DFT results

We ran r2SCAN, calibrated on Sn(PF6)2 [Fd-3m] and found that its isomer shift of ¹¹⁹Sn is 4.81 mm/s.

When Hf3Sn5S12 [R-3m] (element: Sn) is calculated with r2SCAN+rVV10, calibrated, the isomer shift of ¹¹⁹Sn is 1.94 mm/s.